First-principles data

rev-vdW-DF2 gives Ir in place of one Ni atom 3.3 Å below the Ni/Si-terminated NiSi(010) surface (axes b < a < c) (remark: this method missed its lab check on pure metals) a formation energy of substitutional Ir on the Ni site, referenced to solid Ir and ferromagnetic solid Ni of -0.28 eV and a segregation energy E_seg with respect to the same type of site at a depth of 5.0 Å (negative if this site is favoured) of -0.01 eV.
PBEsol on r²SCAN geometries predicts that K on Mo's site in amorphous Mo2C (mean over sites) (remark: not checked against measurements; a learned potential made the glass) has an E_sub with μ_K and μ_Mo set to the bulk elements of 5.19 eV.
BEEF-vdW on rescaled rev-vdW-DF2 geometries predicts that substitutional Zn at the Ti site 0.6 Å below the Si/Ti-terminated C54-TiSi₂(131) surface (indexed with a < b < c) (remark: the same calculation in rev-vdW-DF2 missed its lab check on pure metals) has a substitution energy E_sub (Zn on the Ti site, elemental solid reference states) of 2.26 eV and a segregation energy E_seg with respect to the same type of site at a depth of 4.6 Å (negative if this site is favoured) of -0.89 eV.
RPBE on rescaled rev-vdW-DF2 geometries gives Nb in place of one Rh atom 0.8 Å below the Si-terminated MnP-type RhSi(011) surface (axes b < a < c) (remark: the same calculation in rev-vdW-DF2 missed its lab check on pure metals) a substitution energy E_sub (Nb on the Rh site, elemental solid reference states) of 2.03 eV and a segregation energy E_seg with respect to the same type of site at a depth of 3.3 Å (negative if this site is favoured) of 0.39 eV.
RPBE on rescaled rev-vdW-DF2 geometries gives the Si-terminated ZrSi₂(021) surface with one Si atom at 5.6 Å depth replaced by Sn (c < a < b setting) (remark: the same calculation in rev-vdW-DF2 missed its lab check on pure metals) a substitution energy E_sub (Sn from solid α-Sn, Si to solid Si) of 1.42 eV.
BEEF-vdW on rescaled rev-vdW-DF2 geometries gives the Si-terminated tetragonal MoSi₂(112) surface with one Si atom at 2.5 Å depth replaced by Sc (remark: the same calculation in rev-vdW-DF2 missed its lab check on pure metals) a substitution energy E_sub (Sc on the Si site, elemental solid reference states) of 0.71 eV and a segregation energy E_seg with respect to the same type of site at a depth of 4.4 Å (negative if this site is favoured) of -0.19 eV.
rev-vdW-DF2 predicts that Nb in place of one Al atom in the top plane of the Al/Co-terminated CoAl(110) surface (remark: this method missed its lab check on pure metals) has a substitution energy E_sub (Nb on the Al site, elemental solid reference states) of 0.64 eV and a segregation energy E_seg with respect to the same type of site at a depth of 4.1 Å (negative if this site is favoured) of -0.25 eV.
r²SCAN+rVV10 on rescaled rev-vdW-DF2 geometries predicts that the Al-terminated NiAl(100) surface with one Al atom at 2.9 Å depth replaced by Mo (remark: the same calculation in rev-vdW-DF2 missed its lab check on pure metals; the clean slab may be magnetic) has a substitution energy E_sub (Mo on the Al site, elemental solid reference states) of 2.42 eV.